Simulation summary

When Cl substituting for S in MoVS2Te2 in P-6m2 (25% Cl) is calculated with AM05, the density of states within about 0.4 eV of the Fermi energy is 0.678 states/eV per atom, the near-E<sub>F</sub> spin polarization is -9.82 %, the total magnetic moment per cell is 2.446 μB and the largest local spin magnetic moment μ<sub>spin</sub> is 0.722 μB.
When a TaAsP(100) slab in C2/m (8.0 Å thick layer) is calculated with r²SCAN, the mean nearest-neighbour distance is 2.502 Å, the slab thickness d between the centres of the outermost atoms is 6.981 Å and the closest atom–atom distance is 2.360 Å.
We ran B3LYP on a substitutional N impurity at the O site (N<sub>O</sub>) (site 3 of 5) in TaNbO<sub>5</sub> in Pm (N doping level: 20%) (remark: doubtful: the moment doesn't fit the electron count, so bands are partly filled on this k-mesh) and found that its calculated electronic gap between occupied and empty levels is 0.000 eV, its total magnetic moment per cell is 0.875 μB and its largest local spin magnetic moment μ<sub>spin</sub> is 0.520 μB.
When a neutral vacant Ru site (Va<sub>Ru</sub>) in V<sub>2</sub>MoRu in Fm-3m (relative to the pure elements, supercell of 32 atoms) is calculated with GGA-PBEsol, the energy of formation is 3.78 eV.
When the (11-20) surface of Mg2AsI in P3m1 (8.2 Å film) is calculated with SCAN, the EA is 3.38 eV.
We ran LDA on a Sn<sub>4</sub>As<sub>3</sub>(10-11) slab in R-3m (3.6 Å thick layer) and found that its electron work function is 4.63 eV.
We ran r²SCAN+D3(BJ) on Zn2SiO4 in Pbam and found that its electron effective mass is 0.31 m_0.
When a substitutional Hf impurity at the Zr site (Hf<sub>Zr</sub>) in CoZrP<sub>2</sub> in P4/nmm (Hf doping level: 25%) is calculated with GGA-PBE, the a is 3.597 Å, the cell length c is 8.873 Å, the avg. dopant–NN distance (12 neighbors) is 2.811 Å and the change in cell volume per atom is -0.405 %.
We ran WC on a HfGeO<sub>4</sub>(100) slab in I-4m2 (7.7 Å thick layer) (remark: doubtful: it includes the strain energy of another functional's geometry) and found that its surface energy γ is 0.99 J m⁻².
We ran SevenNet-l3i5 (machine-learned potential) on Sn substituting for Bi in Rb2Sc2Bi2S in I4/mmm (1 in 10) and found that its substitution energy E<sub>sub</sub> is 0.61 eV.
When TiNbGe<sub>4</sub> in F222 is calculated with GGA-PBE, the V/N is 16.3 Å3/atom.
When a SnSi<sub>2</sub>(010) slab in Imm2 (6.1-Å-thick slab passivated with hydrogen) is calculated with HSE06@PBE, the ionization energy is 5.14 eV.